Computed values

When Au2CdSiSe3Te (Cm) is calculated with HSE, the ΔH_f is -0.28 eV/atom. We ran GGA-PBEsol on MoSi2-type Au2Al ((110) in-plane biaxial strain of +1%) (remark: without LO-TO splitting) and found that its highest Γ-point phonon frequency is 216 cm^-1. We ran PBEsol on HSE06 bands + spin-orbit coupling on AlBN2 (Cm) (1.5 GPa) and found that its 300 K electron mobility averaged over x, y and z is 148.6 cm2/V·s. When InHI (Immm) is calculated with PBEsol+SOC (remark: doubtful: it includes the strain energy of another functional's geometry), the ΔH_f is -0.33 eV/atom. We ran PET-OMAD-S (machine-learned potential) on TlSe-type InGaSe2 (I4/mcm) and found that its ΔH_f is -0.49 eV/atom. We ran GGA-PBEsol on Nb6C2ON3 (Cm) and found that its electronic DOS in a window of about ±0.4 eV centered on the Fermi energy is 0.152 states/eV per atom, its G_H is 165.5 GPa, its Hill Young's modulus E_H is 416.5 GPa, its highest Γ-point phonon frequency of the simulation cell is 727.1 cm^-1, its enthalpy of mixing ΔH_mix from the Amm2 end members Nb3CN2 and Nb3CO2 is -50.73 meV/atom and its Poisson's ratio (Voigt–Reuss–Hill average) is 0.258. We ran HSE on kesterite CuAgZnSnS4 and found that its volume is 21.6 A^3/atom. We ran MS1 on HfTaNb (Imma) and found that its electronic DOS in a window of about ±0.2 eV centered on the Fermi energy is 1.815 states/eV per atom. When ZrCuIn (P63mc) is calculated with r²SCAN, the lowest optical phonon frequency at Γ (imaginary shown as negative) is 104.9 cm^-1. When Cu2SiS3 (Imm2) is calculated with PET-OMat-S (machine-learned potential), the volume is 17.8 A^3/atom. We ran GGA-PBEsol on NaLi2V3O6 (Cm) (remark: without LO-TO splitting) and found that its highest Γ-point phonon frequency is 726 cm^-1. We ran MACE-MPA-0 (machine-learned potential) on Mg3Cu3S4Te2 (P3m1) (remark: without LO-TO splitting) and found that its highest Γ-point phonon frequency is 371 cm^-1. We ran GGA-PBEsol on γ-TiCu ((100) in-plane biaxial strain of -1.2%) and found that its lowest optical phonon frequency at Γ (imaginary shown as negative) is 182.9 cm^-1. We ran GGA-PBEsol on Rb4Ta3NbO12 (Im-3m) and found that its Poisson's ratio (Voigt–Reuss–Hill average) is 0.230, its polycrystalline longitudinal sound velocity is 7.046 km/s, its polycrystalline transverse sound velocity is 4.172 km/s and its Debye temperature from elastic wave velocities is 584.6 K. We ran TM on ScAg3As2O8 (C2/m) (+1% uniaxial strain parallel to [010]) and found that its energy relative to the unstrained structure is 0.380 meV/atom and its uniaxial tensile stress (negative in compression) is 1.127 GPa. We ran r²SCAN on Ru5Cu (P-6m2) and found that its phonon-limited basal-plane resistivity at room temperature is 10.23 μΩ-cm, its phonon-limited resistivity along the c axis at room temperature is 21.67 μΩ-cm, its electron-phonon coupling strength λ is 0.484 and its conduction-electron mean free path at room temperature is 5.587 nm.